Task: estimate the PBEsol result for WCo7 in Fm-3m (+2% biaxial strain in the (001) plane, other dimensions held).
Answer: net magnetization 1.00 μB per atom

Task: estimate the N12 result for BaVS2H in P4/mmm, tetragonal.
Answer: net magnetization 0.00 μB per atom

Q: What does PBEsol give for Zr2Mn6B in Fm-3m, cubic?
A: The net magnetization is 1.21 μB per atom.

Q: What does BEEF-vdW give for CeBiTe in P4/nmm, tetragonal ((100) plane strained biaxially by -3%)?
A: The net magnetization is 0.27 μB per atom.

Task: estimate the AM05 result for VOF2 in C2/c.
Answer: net magnetization 0.25 μB per atom

Task: estimate the r²SCAN result for WTa3Co7Cu in P3m1, trigonal.
Answer: net magnetization 0.87 μB per atom

Task: estimate the r2SCAN+SOC result for BaFe2SnO6 in P4/mmm, tetragonal.
Answer: net magnetization 0.78 μB per atom

Task: estimate the r²SCAN result for Pt4Ni2Pd3 in Immm, orthorhombic.
Answer: net magnetization 0.42 μB per atom

Task: estimate the r²SCAN result for Co5Ru4Ni in P3m1, trigonal.
Answer: net magnetization 0.96 μB per atom

Task: estimate the HSE06 result for Cr4SnS8 in F-43m, cubic (up-up-down-down antiferromagnetic order).
Answer: net magnetization 0.00 μB per atom

Q: What does PBEsol give for Co5AlCu in I4mm, tetragonal?
A: The net magnetization is 0.94 μB per atom.

Task: estimate the PBEsol+SOC result for MnTeS2 in R-3m, rhombohedral.
Answer: net magnetization 0.51 μB per atom

Q: What does r2SCAN+rVV10 give for Cs2MnF4 in I4/mmm?
A: The net magnetization is 0.00 μB per atom.

Q: What does PBEsol+SOC give for MgNbFe2 in Fm-3m, cubic?
A: The net magnetization is 0.23 μB per atom.

Q: What does PBEsol give for BaSmGe2 in Cmcm, orthorhombic?
A: The net magnetization is 1.51 μB per atom.

Q: What does optB88-vdW give for SrNiO2 in P4/mmm, tetragonal?
A: The net magnetization is 0.12 μB per atom.